Task: estimate the DFT-r2SCAN result for Cs4TeO5(112) surface (No. 79).
Answer: surface energy 0.29 J/m2